DFT-PBEsol predicts that the (101̄0) surface plane of hexagonal AsCrRh (P6̄2m, hexagonal) (22.1 Å thick film) (remark: not the ground state) has a density of states within about 0.2 eV of the Fermi energy of 0.892 states/eV per atom, a spin polarization around the Fermi energy of 34.62 % and a largest atomic spin magnetic moment of 3.319 Bohr magnetons.